PBEsol+SOC predicts that Co substituting for Ir in NbIr3 (Pm-3m) (16.7% Co) has a N(E) within ~0.4 eV of E<sub>F</sub> of 0.574 states/eV per atom.